[ωB97M-V//r2SCAN+rVV10] amorphous HfO₂ with 6.7 OH/nm², reaction O-H* + ZnEt2 → O-ZnEt* + C2H6 (ZnEt2 = diethylzinc) at a full inhibitor layer of butanethiol (bound by BuSH + OH* → C4H9S* + H2O; 3.3 per nm²), supercell area of 1.19 nm² (remark: not checked against measurements; one patch of a glass that a learned potential made): ETS relative to the separated reactants = -0.17 eV, activation barrier from the adsorbed state = 0.60 eV, ΔE‡ shift of the TS level by the inhibitor (inhibited − uninhibited, best site on each) = 0.09 eV, reaction energy from the separated reactants to the adsorbed products = -1.81 eV, E(separated products) − E(separated reactants) = -1.58 eV
[r2SCAN+rVV10] pristine W(110), reaction LaCp3 → C15H14La* + H* (by C-H scission; LaCp3 = tris(cyclopentadienyl)lanthanum) at a full inhibitor layer of butanethiol (bound by BuSH → C4H9S* + ½ H2; 6.1 per nm²), supercell area of 1.48 nm² (remark: not checked against measurements; from a constrained structure, not a true saddle; the inhibitors move aside, over an unknown barrier): ETS relative to the separated reactants = 6.75 eV, activation barrier from the adsorbed state = 7.37 eV, ΔE‡ shift of the TS level by the inhibitor (inhibited − uninhibited, best site on each) = 10.24 eV
[ωB97M-V//r2SCAN+rVV10] amorphous Al₂O₃ with 7.2 OH/nm², reaction [C8H19O3P]* + Mo(CO)6 → [C8H19O3P]Mo(CO)5* + CO at a full inhibitor layer of octylphosphonic acid (bound by OctPO3H2 → OctPO3H2*; 4.5 per nm²), supercell area of 1.11 nm² (remark: not checked against measurements; from a constrained structure, not a true saddle; one patch of a glass that a learned potential made; the reference layer relaxed to a lower form; the slab has a lower form): ETS relative to the separated reactants = 4.32 eV, activation barrier from the adsorbed state = 4.89 eV
[rev-vdW-DF2//r2SCAN+rVV10] pristine Ru(0001), reaction CoCp2 → C10H9Co* + H* (by C-H scission; CoCp2 = bis(cyclopentadienyl)cobalt) at a full inhibitor layer of (dimethylamino)trimethylsilane (bound by SiMe3(NMe2) → SiC5H14N* + ½ H2; 1.9 per nm²), supercell area of 1.57 nm² (remark: not checked against measurements; an unconfirmed saddle; its electronic state is in doubt; the inhibitors move aside, over an unknown barrier): ETS relative to the separated reactants = 0.06 eV, activation barrier from the adsorbed state = 0.63 eV, ΔE‡ shift of the TS level by the inhibitor (inhibited − uninhibited, best site on each) = 1.50 eV
[optB88-vdW//r2SCAN+rVV10] bare Mo(110), reaction MoF6 → MoF4* + F* + F* at a full inhibitor layer of trimethoxy(propyl)silane (bound by Si(nPr)(OMe)3 → SiC5H13O2* + CH2O* + ½ H2; 2.0 per nm²), 1.54 nm² cell (remark: not checked against measurements; the inhibitors move aside, over an unknown barrier; the top may be a constrained point on the way into the layer): ETS relative to the separated reactants = -1.73 eV
[optB88-vdW//r2SCAN+rVV10] bare Rh(111), reaction Ru(EtCp)2 → Ru(EtCp)* + EtCp* (Ru(EtCp)2 = bis(ethylcyclopentadienyl)ruthenium) at a full inhibitor layer of butanethiol (bound by BuSH → C4H9S* + ½ H2; 7.0 per nm²), 0.99 nm² cell (remark: not checked against measurements; a surface atom is drawn up, over an unknown barrier; its electronic state is in doubt; r2SCAN+rVV10's magnetism here may be an artefact; the top may be a constrained point on the way into the layer): ETS relative to the separated reactants = 4.10 eV, ΔE‡ shift of the TS level by the inhibitor (inhibited − uninhibited, best site on each) = 6.24 eV
[HSE06-D3(BJ)//r2SCAN+rVV10] a-WO₃ surface (4.1 OH nm⁻²) representing the native oxide of tungsten, reaction MoCl5 → MoCl4* + Cl* at a full inhibitor layer of acetic acid (bound by AcOH + OH* → C2H3O2* + H2O; 3.4 per nm²), less one molecule per cell,, supercell area of 1.46 nm² (remark: not checked against measurements; a higher saddle may lie on the way; an unconfirmed saddle; one patch of a glass that a learned potential made): ETS relative to the separated reactants = -0.59 eV, activation barrier from the adsorbed state = 0.63 eV, ΔE‡ shift of the TS level by the inhibitor (inhibited − uninhibited, best site on each) = 0.36 eV
[optB88-vdW//r2SCAN+rVV10] pristine Cu(111), reaction SiH2(NEt2)2 → SiH(NEt2)2* + H* (SiH2(NEt2)2 = bis(diethylamino)silane) at a full inhibitor layer of butanethiol (bound by BuSH → C4H9S* + ½ H2; 6.1 per nm²), supercell area of 1.48 nm² (remark: not checked against measurements; a surface atom is drawn up, over an unknown barrier; from a constrained structure, not a true saddle; its electronic state is in doubt): ETS relative to the separated reactants = 2.79 eV, activation barrier from the adsorbed state = 3.49 eV, ΔE‡ shift of the TS level by the inhibitor (inhibited − uninhibited, best site on each) = 3.87 eV
[rev-vdW-DF2//r2SCAN+rVV10] methylated amorphous SiO2 (a model of SiOCH), with 2.8 Si-CH3 and 1.4 OH per nm², reaction O-[C3H9Si]* + Al(iBu)3 → O-Al(iBu)2* + [C3H9Si]iBu (Al(iBu)3 = triisobutylaluminium) at a full inhibitor layer of (dimethylamino)trimethylsilane (bound by SiMe3(NMe2) + H* → SiC3H9* + C2H7N; 0.7 per nm²), 1.45 nm² cell (remark: not checked against measurements; one patch of a glass that a learned potential made; the slab may have a lower form): ETS relative to the separated reactants = 1.15 eV, activation barrier from the adsorbed state = 1.94 eV, reaction energy from the separated reactants to the adsorbed products = -1.19 eV, E(separated products) − E(separated reactants) = -0.70 eV
[r2SCAN+rVV10] clean NiSi(010) (Pnma setting, b the shortest axis), reaction MoO2Cl2 → MoOCl2* + O* at a full inhibitor layer of aniline (bound by aniline → C6H6N* + H*; 2.7 per nm²), less one molecule per cell,, supercell area of 1.13 nm² (remark: not checked against measurements; the slab has a lower form): ETS relative to the separated reactants = -2.10 eV, activation barrier from the adsorbed state = 0.86 eV, ΔE‡ shift of the TS level by the inhibitor (inhibited − uninhibited, best site on each) = 0.36 eV, reaction energy from the separated reactants to the adsorbed products = -2.45 eV
[HSE06-D3(BJ)//r2SCAN+rVV10 with a ωB97M-V cluster correction] Si(100)-(2×1), with one H on each dimer atom, carrying the product of Si-H* + Ru(dmpd)2 → Si-Ru(dmpd)* + Hdmpd (with further changes of bonds), reaction RuH(dmpd)* + H2 → RuH2* + Hdmpd, supercell area of 1.18 nm² (remark: not checked against measurements; a higher saddle may lie on the way; other bonds change too; the precursor's own reaction is doubtful): ETS relative to the separated reactants = 1.02 eV
[rev-vdW-DF2//r2SCAN+rVV10] bare TiN(100), reaction Ru(chd)(CO)3 → Ru(chd)(CO)2* + CO* (Ru(chd)(CO)3 = tricarbonyl(1,3-cyclohexadiene)ruthenium) at a full inhibitor layer of 3-hexyne (bound by hexyne → C6H9* + ½ H2; 2.8 per nm²), 1.78 nm² cell (remark: not checked against measurements; from a constrained structure, not a true saddle): ETS relative to the separated reactants = 0.95 eV, activation barrier from the adsorbed state = 1.30 eV, ΔE‡ shift of the TS level by the inhibitor (inhibited − uninhibited, best site on each) = 1.41 eV